Simulation summary

At the LDA level, SnPtO₄ [P2/m] shows a formation energy from the elements of -1.4 eV/atom.
According to LAK, TiNbFe [Imma] (remark: doubtful: it includes the strain energy of another functional's geometry) has a formation energy from the elements of 0.3 eV/atom.
According to SevenNet-l3i5 (machine-learned potential), CaLaNi [Cmcm] has a formation energy from the elements of -0.3 eV/atom.
At the r2SCAN+D3(BJ)-ATM+SOC level, ZrWSn₂S₈ [C2/m] shows a formation energy from the elements of -0.8 eV/atom.